Simulation summary

The ligand transfer F* + AlCl(CH3)2 → CH3* + AlFCl(CH3), which hands CH3 to a top Al atom (originally bonded to 2 O and 2 F) on surface-fluorinated α-Al2O3(0001), 10.2 F nm⁻² (1.37 nm² cell) was studied in ωB97M-V//r²SCAN+rVV10 (remark: not checked against measurements; the starting site has a lower form), where its energy of the most strongly bound state found (relative to the separated reactants) equals -2.17 eV and its reaction energy (from the most strongly bound state found to the separated products) equals 1.86 eV.